HSE06 hybrid DFT gives a neutral sulfur vacancy defect (VS) (next to 3 In) in a sheet of ordered In$_{0.5}$Ga$_{0.5}$S (calculated in a cell of 36 atoms) (remark: doubtful) an ionization potential of 6.17 eV.
GGA-PBE gives a neutral aluminum vacancy defect (VAl) (site 1 of 4) in Al$_6$As$_3$SbP$_2$ (Cm) (calculated in a cell of 36 atoms) (remark: doubtful) a net spin moment of the cell of 0.330 μB and a largest spin moment on one atom of 0.130 μB.
PET-OMat-S (machine-learned potential) gives ordered Zn$_{0.5}$Cd$_{0.5}$Se(11$\bar{2}$0) surface (R3m) (film thickness 8.3 Å) a surface energy of 0.24 J/m2.
GGA-PBEsol gives RuCoIrNiSi8 (P2/m) a formation energy of -0.48 eV/atom.
rigid-ion Morse (force field) gives the (001) surface of rutile TiO2 (P42/mnm) (7.4 Å film) a surface energy of 2.25 J/m2. Experiment gives TiO2 (rutile, P42/mnm) a mean surface energy of 2.2 J/m² (anhydrous surface).
r2SCAN+D3(BJ) gives a sulfur substitutional on bromine (SBr) in indium oxybromide (Pmmn) (12.5% S doping) a lattice constant a of 3.637 Å, a lattice constant b of 4.060 Å, a lattice constant c of 8.620 Å, a mean distance from the doped site to its 2 nearest neighbours of 2.576 Å and a change in volume per atom of -0.783 %.
PW91 gives Ag$_3$Sn(100) surface (Pmmn) (film thickness 9.6 Å) a computed band gap of 0.00 eV. Experimentally, bulk Ag3Sn (Pmmn) has a band gap of 0 eV (a metal, no gap).
vdW-DF-cx gives NbW$_2$(100) surface (Fmmm) (film thickness 4.8 Å) (remark: doubtful: it includes the strain energy of another functional's geometry) a surface energy of 3.85 J/m2.
GGA-PBE gives RuNiAl$_2$(110) surface (P4/mmm) (film thickness 6.3 Å) a work function of 4.77 eV.
GGA-PBE gives ordered In$_{0.5}$Al$_{0.5}$As$_{0.125}$P$_{0.375}$Sb$_{0.5}$ (R3m) a density of 4.431 g/cm³, a mean distance to the nearest neighbour of 2.523 Å, a lattice constant a of 8.670 Å, a lattice constant c of 21.11 Å, a mean distance from As to its 4 nearest neighbours of 2.625 Å and a mean distance from P to its 4 nearest neighbours of 2.566 Å.
GGA-PBEsol gives the (11-20) surface of rhombohedral LaOF (R-3m) (4.0 Å film) a surface energy of 0.77 J/m2.
GGA-PBE gives α-cristobalite SiO2 (P41212) (remark: doubtful: it includes the strain energy of another functional's geometry) a formation energy of -2.80 eV/atom. Experiment gives SiO2 (P41212) a formation enthalpy of -909.5 kJ/mol (α-cristobalite, 298 K).
r2SCAN+D3(BJ) predicts that an isolated sheet of ordered In$_{0.5}$Ga$_{0.5}$Se (P3m1) (number of layers: 3) (remark: doubtful) has an ionization potential of 5.55 eV.
GGA-PBEsol predicts that the (11-20) surface of Al2PSb (P3m1) (14.3 Å film) has a surface energy of 0.52 J/m2.
GGA-PBEsol gives HfWO4 (Cmmm) a density of states within about 0.2 eV of the Fermi level of 0.712 states/eV per atom, a shear modulus (Hill average) of 80.34 GPa, a Young's modulus (Hill average) of 218.0 GPa, a Poisson's ratio (Hill average) of 0.357, a longitudinal speed of sound in a polycrystal of 6.014 km/s and a transverse speed of sound in a polycrystal of 2.838 km/s.
GGA-PBEsol predicts that hcp ruthenium(0001) surface (film thickness 4.3 Å) (remark: doubtful: it includes the strain energy of another functional's geometry) has a surface energy of 2.93 J/m2.
DFT-LDA gives a neutral V vacancy in AlPb2VO6 (Amm2) (40-atom cell) a mean outward shift of the defect site's first shell of neighbours of 0.281 Å and a largest shift of a host atom of 0.783 Å.
DFT-LDA predicts that Sn$_2$CGe (R3m) has a formation energy of 0.67 eV/atom.
DFT-LDA gives chromium silicon telluride (R$\bar{3}$) (remark: doubtful: the gap is so narrow that the bands may be inverted) a hole mass (harmonic mean over directions) of 0.679 m_e.
GGA-PBEsol predicts that the (001) surface of tetragonal WSi2 (I4/mmm) (3.9 Å film) has a work function of 4.52 eV. Experimentally, WSi2 (I4/mmm) has a work function of 4.7 eV (300 K).
GGA-PBEsol gives B1 zinc oxide(110) surface (film thickness 9.1 Å) a work function of 5.21 eV. Experiment gives ZnO (P63mc) a work function of 4.3 eV (approximate, electron transport layer).
SevenNet-l3i5 (machine-learned potential) predicts that a neutral Cd vacancy in zinc-blende CdS (F-43m) (32-atom cell, S-rich) has a formation energy of 1.88 eV.
GGA-PBE gives a (11$\bar{2}$0)-oriented film of ordered Mg$_{0.5}$Zn$_{0.5}$Se (thickness of about 8 Å, with substitution of the outermost Se by Te) an ionization potential of 5.93 eV.
GGA-PBE predicts that YNiSb (F-43m) has a computed band gap of 0.30 eV.
PET-OMat-S+D3(BJ) (machine-learned potential) predicts that ordered GaTe$_{0.25}$Se$_{0.375}$S$_{0.375}$ (P3m1) has an elastic constant C44 of 9.18 GPa and a highest zone-centre vibration of the computed cell of 311.3 cm⁻¹.
SCAN gives zinc-blende aluminum antimonide a computed band gap of 1.39 eV. Experimentally, it has a band gap of 1.65 eV (zincblende).
PBE+D3(BJ) predicts that Bi$_2$Te$_2$S (R3m) has an electron effective mass of 0.14 m_e.
PW91 gives zircon-type BNbO$_4$ (remark: doubtful: it includes the strain energy of another functional's geometry) a formation energy of -2.59 eV/atom.
HSE06 hybrid DFT gives a sulfur substitutional on bromine (SBr) in a sheet of nickel(II) bromide (sublattice concentration 1/24) (remark: doubtful: the run may have ended in a false, metastable or unconverged electronic or spin state) an ionization potential of 7.06 eV.
GGA-PBEsol predicts that YCo$_2$Au$_2$As$_2$ (Pm) has a lattice constant a of 7.435 Å, a lattice constant b of 3.731 Å, a lattice constant c of 8.300 Å, a density of 10.89 g/cm³, a mean distance to the nearest neighbour of 2.466 Å and a β of the conventional cell of 96.14 °.
MACE-MPA-0 (machine-learned potential) gives an oxygen substitutional on nitrogen (ON) in NaLiAsPN$_4$ (I$\bar{4}$) (sublattice concentration 1/16) a substitution energy of -2.44 eV.
MACE-MPA-0 (machine-learned potential) gives CoCuAl$_2$ (P4/mmm) (remark: without LO-TO splitting) a highest zone-center phonon of 346 cm-1.